Calculated properties

formula & symmetry & case & functional & remark & result \\
\hline
hydroxylated monoclinic HfO2(001), with 7.6 bridging OH per nm² & - & F atom (in F5Mo; bonded to Mo; accepting an H bond from O; one of 4 alike) of reacted MoF6 (split into F5MoO (with O from the slab, on Hf) and F (on Hf)), coverage 0.95 per nm² & r2SCAN ΔSCF on r2SCAN+rVV10 geometries & not checked against measurements; other products may be lower & F 1s binding energy shift relative to F bonded to Mo in gas-phase MoF₆ -2.47 eV; initial-state contribution to the F 1s core-level shift relative to F bonded to Mo in gas-phase MoF₆ -1.61 eV; core-hole screening part of the F 1s CLS relative to F bonded to Mo in an isolated MoF₆ molecule -0.86 eV \\
1L-PtSe₂ on polar 1L-Al₂Se₃ (α-In₂Se₃ type) & - & 1×1 on 1×1 cells, the polar layer strained to fit & r2SCAN+rVV10 & not checked against measurements & biaxial strain of the α-In2Se3-type Al2Se3 layer -1.62 %; magnitude of the electrostatic potential step across a lone α-In₂Se₃-type Al₂Se₃ layer on this lattice 1.996 V; ε_biax(PtSe₂ layer) 0.00 % \\
amorphous In-Ga-Zn-O (In:Ga:Zn = 1:3:6) & - & O atom (bonded to 1 In, 1 Ga and 2 Zn; 3.20 Å from the defect) at interstitial H (charge -1; as H on metal; nearest metals Zn at 1.6 Å, In at 2.2 Å, Zn at 2.6 Å, Ga at 2.7 Å and Ga at 3.1 Å) & HSE06 on r2SCAN geometries & such values missed their lab check; a learned potential made the glass; usually not the lowest form at this charge; includes a lasting rearrangement of the glass & ¹⁷O quadrupole coupling C_Q (eQV_zz/h) 3.48 MHz \\
inward diffusion of C at the Si/Ti-terminated C54-TiSi2(131) surface & - & axes a < b < c, 1.4 C atoms/nm², from its most stable site up to 2.15 Å deep to that 2.15 to 4.3 Å deep & r2SCAN+rVV10 on rescaled rev-vdW-DF2 geometries & not checked against measurements; a host atom moved far off its site & overall energy barrier without zero-point correction 1.45 eV \\
Pd adatom on a freestanding GaS monolayer & - & - & dielectric-dependent range-separated hybrid r2SCAN & the same atoms are lower as another defect; an unsure charge correction; such values missed their lab check & (2-/-) defect level above the top of the valence band 3.98 eV; (2-/-) defect level below the bottom of the conduction band 0.32 eV; (-1/-2) charge transition level relative to the vacuum level -3.36 eV \\
cubic yttrium(III) oxide & - & copper substitutional on yttrium, charge -1, spin 1/2, on the Y site with 6 O at a mean 2.28 Å, about C1 symmetry, nucleus: Cu with 4 O at 1.96 to 2.13 Å, part of the defect and with the most spin & HSE & not checked against measurements & ⁶³Cu NQCC (eQV_zz/h) 88.3 MHz; nuclear quadrupole coupling asymmetry η 0.63 \\
gaseous c-C3F6O & - & name: hexafluoropropylene oxide & binary-encounter-Bethe (BEB) theory on G0W0 levels//ωB97X-D3(BJ) & not checked against measurements & electron-impact TICS at 200 eV 11.4 Å²; electron-impact TICS at 500 eV 7.64 Å²; electron-impact TICS at 1000 eV 4.89 Å² \\
freestanding (100)-oriented nonpolar Pbcn Hf₀.₅Zr₀.₅O₂ thin film with a thickness of 6 cation layers & - & indexed with a = 4.9 Å, b = 5.7 Å, c = 5.2 Å, Hf and Zr on alternating planes, each surface with 1 × (2 F in place of one O) per 30 Å² & r2SCAN+rVV10 & the same calculation in HSE06 missed its lab check; the k-mesh can miss a band edge & depth of the bulk valence band maximum below the average of the two surface vacuum levels 8.69 eV \\
AlAs (aluminium arsenide) & F4̄3m & [111] compression with full transverse and shear relaxation & r²SCAN & - & deformation energy (12% compressive strain) 149.7 meV/atom; deformation energy (14% compressive strain) 204.2 meV/atom; deformation energy (16% compressive strain) 266.8 meV/atom; deformation energy (18% compressive strain) 337.0 meV/atom \\
an α-In2Se3-type monolayer of Al2Se2Te (Se-Al-Se-Al-Te from the bottom) & - & the polar form is the one with its fourfold metal below, uniform polarization reversal at fixed lattice, starting with the fourfold metal below and sixfold above, s is the path length over all atoms & r2SCAN+rVV10 & not checked against measurements & energy relative to the initial state at s = 2.5 Å 247.5 meV per 5-atom cell; energy relative to the initial state at s = 2.92 Å 220.0 meV per 5-atom cell; energy relative to the initial state at s = 3.24 Å 192.5 meV per 5-atom cell; energy relative to the initial state at s = 3.61 Å 158.1 meV per 5-atom cell; energy relative to the initial state at s = 3.96 Å 123.9 meV per 5-atom cell; energy relative to the initial state at s = 4.31 Å 95.8 meV per 5-atom cell \\
WC & P-6m2 & dissolved Fe, rich limits set by the pure elements or spontaneous vacancies, ignoring other compounds & optB86b-vdW on r2SCAN geometries & the same calculation in r2SCAN missed its lab check; this route is in doubt & equilibrium E_a for C-vacancy-assisted diffusion from the ground-state site, W-rich 7.70 eV; C-rich equilibrium activation enthalpy of diffusion via V_C, with its most stable site as the zero of energy 9.17 eV \\
the reaction Ir(C2H4)2(acac)* → Ir(C2H4)2* + acac* on Ir(111) precovered with 5.6 NH per nm² & - & 1.61 nm² cell, acac: acetylacetonate & rev-vdW-DF2 & this method missed its lab check on clean surfaces' barriers; the layer has a lower arrangement that the search missed; the search may have missed a lower arrangement of the layer & forward activation barrier from the adsorbed reactant 0.47 eV; E_TS relative to the gas-phase reactant -0.89 eV; coverage-induced shift of the transition-state energy from its clean-surface value, both relative to the gas phase 1.15 eV \\